KInCl3 (R-3)
functional: r2SCAN
heat of formation: -1.65 eV atom⁻¹